## Mg2ZnS3 [P-3m1]
r²SCAN results
calculated smallest valence-to-conduction band gap at the same k-point: 2.747 eV